Computed values

monoclinic HfO2 [#14], C dopant on an O site, O site surrounded by 3 Hf atoms averaging 2.08 Å away, m_tot(q = +5) = 1 μB, m_tot(q = +4) = 0 μB by DFT-r2SCAN (remark: it has rearranged away from the named sites; one charge is never the lowest (negative U)) -> offset ΔQ of the potential energy curve minima for charge states +5 and +4 12.03 amu^½ Å, maximum displacement of any atom between the q = +5 and q = +4 geometries 2.39 Å
β-Si3N4 [#176], C interstitial, overall spin moment 0 μB when the defect charge is +4, 1 μB when it is +3 by DFT-HSE06 (remark: an unsure charge correction) -> offset ΔQ of the potential energy curve minima for charge states +4 and +3 1.39 amu^½ Å, maximum displacement of any atom between the q = +4 and q = +3 geometries 0.24 Å
4H-SiC, defect pair of a F dopant on a C site and a missing Si atom, at the hexagonal Si site and the quasi-cubic C site, total magnetic moment 1 μB (charge -2) and 0 μB (charge -3), metastable state of charge -3 by DD-r²SCAN -> offset ΔQ of the potential energy curve minima for charge states -2 and -3 0.95 amu^½ Å, maximum displacement of any atom between the q = -2 and q = -3 geometries 0.10 Å
α-quartz SiO2, defect pair of an As dopant on a Si site and the H interstitial, total magnetization (μB): 1 for q = +1, 0 for q = 0, metastable minimum for q = +1 by DFT-r2SCAN (remark: it has rearranged away from the named sites; one charge is never the lowest (negative U)) -> offset ΔQ of the potential energy curve minima for charge states +1 and 0 3.17 amu^½ Å, maximum displacement of any atom between the q = +1 and q = 0 geometries 0.51 Å
diamond cubic Si [Fd-3m], interstitial vanadium (V, which isn't a vacancy), net spin 4 μB at charge +1 and 5 μB at charge 0 by HISS (remark: the spin is unsure; this level is far from its measurements) -> offset ΔQ of the potential energy curve minima for charge states +1 and 0 0.56 amu^½ Å, maximum displacement of any atom between the q = +1 and q = 0 geometries 0.03 Å